Simulation summary

At the AM05 level, a gold atom occupying a ruthenium lattice site (AuRu) (site 1 of 2) in monoclinic PtRu2NiGe4 (space group Pm) (12.5% Au) (remark: doubtful: the moment doesn't fit the electron count, so bands are partly filled on this k-mesh) shows a cell spin magnetic moment of 0.728 μ_B and a largest local spin magnetic moment μ_spin of 0.185 μ_B.

At the DFT-HSE06 level, Se substituting for S (site 2 of 2) in ScIn3S6 (space group R3) (1 in 18) shows a computed largest eigenvalue gap in the neighborhood of the Fermi level of 2.220 eV and a computed ε(lowest unoccupied) − ε(highest occupied) of 2.220 eV.

According to rVV10, Cd substituting for Bi (site 2 of 2) in Ge2Bi2Te5 (space group R3m) (1 in 8) has a substitution energy of -0.1 eV.

According to DFT-r2SCAN, a silicon atom occupying a tin lattice site (SiSn) in rhombohedral Co4Ga3Sn (space group R-3m) (1 in 4) (remark: doubtful) has a substitution energy of -1.4 eV.

According to LAK, tetragonal Fr3Bi (space group I4/mmm) has a DOS within ~0.4 eV of E_F of 0.681 states/eV per atom.

At the DFT-HSE06 level, a (010)-oriented surface of monoclinic Zr2NiCu (space group P21/m) (4.1 Å film) (remark: doubtful: it includes the strain energy of another functional's geometry) shows a surface energy of 1.8 J/m².

At the r2SCAN+rVV10 level, a (010)-oriented surface of orthorhombic Ti4FeNi (space group Cmmm) (14.3 Å film) (remark: doubtful) shows a surface energy of 2.1 J/m².

At the DFT (LDA) level, a palladium atom occupying a silver lattice site (PdAg) in cubic Ba3SrAg (space group Pm-3m) (25% Pd) shows a DOS within ~0.4 eV of E_F of 1.101 states/eV per atom.

According to DFT-r2SCAN, the (11-20) surface of KLuO2 (space group P63/mmc) (5.0 Å film) has a VBM depth below vacuum of 3.1 eV.

According to DFT-PBEsol, a (111)-oriented surface of cubic Rb2RuI6 (space group Fm-3m) (12.7 Å film) has a workfunction of 5.3 eV.

At the HISS+SOC level, a (010)-oriented surface of monoclinic TlHfS2F (space group P21/m) (12.7 Å film) shows a computed VBM–CBM gap of 2.5 eV.

At the SevenNet-l3i5 (machine-learned potential) level, the (101) surface of MnFeAl4 (space group P4/mmm) (8.5 Å film) shows a surface energy of 1.7 J/m².

At the HSEsol level, cubic Ca3Ni4Si4 (space group I-43m) shows a DOS within ~0.4 eV of E_F of 0.420 states/eV per atom.

According to PBEsol+D3, orthorhombic MgHgSe2 (space group Pmn21) (remark: doubtful: it includes the strain energy of another functional's geometry) has an E_form of -0.7 eV atom⁻¹.

At the DFT-r2SCAN level, a neutral La vacancy (18-fold site) in LaPdNi3B (space group P6/mmm) (36-atom cell) shows an average nearest-neighbor outward relaxation at the defect site of -0.033 Å and a largest atomic shift in the host crystal of 0.409 Å.

At the optPBE-vdW level, a 2D form of monoclinic VSn3S3Se5 (space group Pm) (2 layers) shows a workfunction of 5.8 eV.

At the DFT-r2SCAN level, a neutral rhodium monovacancy (VRh) in trigonal Rh2Cu (space group P-3m1) (27-atom cell) shows a DOS within ~0.4 eV of E_F of 1.180 states/eV per atom.

At the DFT-PBEsol level, the (110) surface of Zr3Fe (space group P4/mmm) (6.8 Å film) (remark: doubtful) shows a DOS within ~0.2 eV of E_F of 1.097 states/eV per atom and a largest local spin magnetic moment μ_spin of 0.746 μ_B.

According to r2SCAN+rVV10, trigonal LiZrMn2Se6 (space group P-3m1) has a DOS within ~0.4 eV of E_F of 0.301 states/eV per atom, a degree of spin polarisation around E_F of 90.74 % and a largest local spin magnetic moment μ_spin of 3.778 μ_B.

According to DFT-r2SCAN, orthorhombic AgSbSe (space group Pnma) has an E_form of -0.1 eV atom⁻¹.

According to SevenNet-0 (machine-learned potential), the (100) surface of Ti3GaAl2 (space group C2/m) (4.2 Å film) has a surface energy of 1.9 J/m².

At the DFT-r2SCAN level, a (11-20)-oriented surface of hexagonal HfZrAsP (space group P-6m2) (5.5 Å film) shows a computed VBM–CBM gap of 0.0 eV.

At the r2SCAN+SOC level, a neutral zirconium monovacancy (VZr) (site 3 of 3) in trigonal Zr3TiAs4 (space group P3m1) (32-atom cell) shows a DOS within ~0.4 eV of E_F of 0.428 states/eV per atom.

According to PET-MAD-S 1.6 (machine-learned potential), a (100)-oriented surface of orthorhombic GaAlNAs (space group Pmn21) (8.7 Å film) has a surface energy of 0.7 J/m².

According to DFT-r2SCAN, tetragonal Ni4CuAl5 (space group P4/mmm) has an a of 2.892 Å, a length of lattice vector c of 14.28 Å, a theoretical density of 6.023 g/cm^3, a mean nearest-neighbour distance of 2.482 Å and a shortest interatomic distance d_min of 2.466 Å.

At the PET-OMat-S (machine-learned potential) level, a (001)-oriented surface of orthorhombic Nb6Mo5Cu (space group Immm) (6.7 Å film) shows a surface energy of 2.6 J/m².

According to DFT-HSE06, Y substituting for Ca in CaZnIn5 (space group P4/mmm) (1 in 4) has a DOS within ~0.4 eV of E_F of 0.349 states/eV per atom.

According to r2SCAN+SOC, a (110)-oriented surface of tetragonal Ru4CuAl5 (space group P4/m) (9.3 Å film) has a computed VBM–CBM gap of 0.0 eV.

At the WC level, a neutral scandium self-interstitial (Sc_i) in hexagonal Sc7P3 (space group P63mc) (40-atom cell) shows a DOS within ~0.4 eV of E_F of 1.020 states/eV per atom.

According to DFT-r2SCAN, a neutral Ti vacancy (8-fold site) in Ti5Ta5Si6 (space group Amm2) (32-atom cell, from the pure elements) has a defect formation enthalpy ΔH_f of 2.7 eV.

At the WC level, a (101)-oriented surface of tetragonal HfV2Ga4 (space group I4/mmm) (16.0 Å film) shows a DOS within ~0.2 eV of E_F of 0.603 states/eV per atom.

At the r2SCAN-L level, rhombohedral Li2CaAg2As2 (space group R-3m) shows a DOS within ~0.2 eV of E_F of 0.078 states/eV per atom.